At the DFT-HSE06 level, Ca<sub>2</sub>Au<sub>3</sub>Si (space group R-3m, No. 166) shows a volume per atom of 20.3 Å3/atom. At the DFT-HSE06 level, LiMgLaPd<sub>2</sub> (space group I-4m2, No. 119) shows a volume per atom of 20.6 Å3/atom. According to DFT-PBEsol, Li<sub>2</sub>ScBO<sub>4</sub> (space group I-4, No. 82) has a volume per atom of 9.6 Å3/atom. According to MACE-MPA-0 (machine-learned potential), CaV<sub>2</sub>O<sub>6</sub> (space group C2/m, No. 12) (remark: doubtful: it relaxed to a cell whose proportions differ from the given one's by over 8%) has a volume per atom of 16.2 Å3/atom.